Computed values

When the recoil ejection of HfCl3 from the surface of initially bare amorphous HfO2, with O replaced by 2 Cl at 5.0 per nm² (kick along the outward normal to the group HfCl3 as a whole, which has 1 Hf-O and 2 Hf-Cl bonds to the surface and whose Hf lies 1.94 Å below the highest atom, 1.19 nm² cell at 0 K, one trajectory after a recoil of 2.429 eV, the departing fragment being the kicked atoms with any ligands that hung on them, less any that have broken away) is calculated with r2SCAN molecular dynamics (remark: may be off, as the trajectory didn't conserve energy well; a learned potential made the glass), the rise of the departing fragment (at 41.04 fs) is 0.50 Å, the rise of the departing fragment (at 92.04 fs) is 1.01 Å, the rise of the departing fragment (at 152.04 fs) is 1.51 Å, the rise of the departing fragment (at 239.04 fs) is 2.00 Å, the rise of the departing fragment (at 356.03 fs) is 2.51 Å and the rise of the departing fragment (at 500.03 fs) is 3.01 Å.